First-principles data

Formula; Symmetry; System; Method; Result
monoclinic Na₃ScF₆; -; Se_F center (site 1 of 3), substituted fraction x = 1/24; DFT (PBEsol); ΔE_sub 6.3 eV
tetragonal CeNiB₄ (cerium nickel boride); I4/mmm; V_B[0] center (4-fold site), cell size N_atoms = 24; r2SCAN meta-GGA; N(E) within ~0.4 eV of E_F 0.929 states/eV per atom
monoclinic HfZr₂TaSe₈ (hafnium zirconium tantalum selenide); C2/m; Sb_Se center (site 4 of 4), substituted fraction x = 1/16; r2SCAN+D3(BJ); "a-axis lattice constant 25.73 Å; lattice parameter b 3.684 Å; cell length c 6.403 Å; average bond length at the dopant site (3 nearest neighbors) 2.902 Å; ΔV/V (per-atom volumes) 0.293 %"
orthorhombic Nb₅Ge (niobium germanide); Cmmm; (010) face, t_film = 13.5 Å; HSE06 hybrid DFT; N(E) within ~0.2 eV of E_F 0.739 states/eV per atom